Simulation summary

hydrogen-covered GaN(0001), reaction In(CH3)3(g) + H* → In(CH3)2* + CH4(g) (exchange with a surface group; the molecule's C atom bonds to the surface group's H atom, and the rest of the molecule stays on the surface) at a surface Ga atom, H on three top atoms in four, 1.05 nm² cell
functional: HSE06-D3(BJ)//r2SCAN+rVV10
remark: not checked against measurements; other bonds change too
energy barrier measured from the start of the path: 2.58 eV
apparent barrier referenced to separated reactants: 0.66 eV

H2O2 + In(OH)2(OInF(OH)(H2O))(H2O) = InF(OH)(OOH)(H2O) + In(OH)3(H2O) (aqueous, left to right), undissociated molecules at 1 mol/L in pure water, no explicit solvent
functional: DLPNO-CCSD(T)/CBS//B3LYP-D4 plus ωB97M-V/SMD solvation
remark: checked against only a few measurements
ΔG of reaction (25 °C): 48.8 kJ/mol

substitutional defect Ge_W in an unsupported 2H-WSe2 sheet one monolayer thick
functional: r2SCAN+rVV10 + spin-orbit coupling
remark: such values missed their lab check
(−/2−) double acceptor level above the valence band: 1.53 eV
(−/2−) double acceptor level below the conduction band: -0.12 eV
position of the -1/-2 defect transition level relative to E_vac: -3.56 eV

gas-phase dissociative ionization e⁻ + Ga(SiMe3)Cl2 → GaCl2 + SiMe3⁺ + 2 e⁻
functional: r2SCAN-D4//ωB97X-D3(BJ)
remark: not checked against measurements
thermochemical threshold at 0 K: 9.26 eV

Cl at the symmetric Σ9 (114)[1-10] tilt GB in Mo (bcc), interstitial, 1.19 solute atoms per nm²
functional: r2SCAN + Landauer transport
remark: this method missed its lab check on pure metals' clean boundaries
ΔRA relative to the clean boundary: 0.119 fΩ m²
Sharvin-corrected specific resistance: 1.01 fΩ m²
mean reflection coefficient for electrons: 55.4 %
Landauer G/A: 0.5485 ×10¹⁵ S/m²

heavily gallium-doped 3C-SiC (F-43m, doping concentration 3.0×10²¹ cm⁻³, 6.25% Si-site substitution), periodic array of neutral dopants, at the undoped r2SCAN lattice, no spin-orbit coupling
functional: HSE06 on r2SCAN geometries
remark: not checked against measurements
E_VBM − E_F (pristine host, rigid bands, equal hole concentration): 0.271 eV
Fermi-level density of states N(E_F) for the same number of holes in rigid host bands: 1.5e+22 per eV per cm³

Si atom adsorbed on the Si-terminated C40-NbSi2(10-10) surface, top atoms shifted to the lowest form found in the cut's own cell
functional: r2SCAN meta-GGA
remark: not checked against measurements
Vineyard prefactor for hopping across [010]: 2.1 THz
size of the imaginary frequency along the reaction coordinate at the transition state, jump across [010]: 3.1 THz

gas-phase reaction BiF2 → BiF + F
functional: r2SCAN-D4//PBE0-D3(BJ)
remark: not checked against measurements; spin-orbit coupling is treated only roughly
bond dissociation enthalpy at 298 K: 368.9 kJ/mol